We ran DFT-r2SCAN on orthorhombic InGaPAs (Pmm2) (under biaxial strain of -1.6% in the (001) plane) and found that its volume is 24 Å³/atom.
We ran AM05 on trigonal InGaP2 (P3m1) (under biaxial strain of -1.5% in the (0001) plane) and found that its hole mass (harmonic mean over directions) is 0.213 m_e.
When tetragonal CrPt6Bi (P4/mmm) is calculated with PET-OMat-S (machine-learned potential), the volume is 17 Å³/atom.
When trigonal tristrontium diarsenide (P-3m1) is calculated with PET-OMat-S (machine-learned potential) (remark: doubtful: it relaxed to a cell whose proportions differ from the given one's by over 8%), the volume is 34 Å³/atom.